Si(111):H (1 H per top Si), etch step (*Si)3Si(OCH3) + H2O(g) → (*Si)2Si(OCH3)(OH) + *SiH (H2O breaking the Si-Si back bond), simulation box with 1.15 nm² in-plane area by HSE06-D3(BJ)//r2SCAN+rVV10 with a ωB97M-V cluster correction (remark: r2SCAN+rVV10 missed its lab check on barriers) → ΔE‡ relative to the adsorbed reactants 2.02 eV, E(TS) − E(separated reactants) 1.77 eV, Ea,rev 1.88 eV
O vacancy with added NH near the interface of SiO2 on Si(001) (model 2), 5.2 Å deep in a-SiO2, measured from interface 1 by DFT-r2SCAN (remark: one site in one model; this method missed its lab check) → d(N-H), q = 0 1.015 Å, harmonic N-H bond-stretching frequency, q = 0 3527 cm^-1, anharmonic N-H stretch LVM frequency, charge state 0 3387 cm^-1, harmonic ν̃(N–D) for defect charge 0 2577 cm^-1, anharmonic N-D stretch wavenumber at charge state 0 2502 cm^-1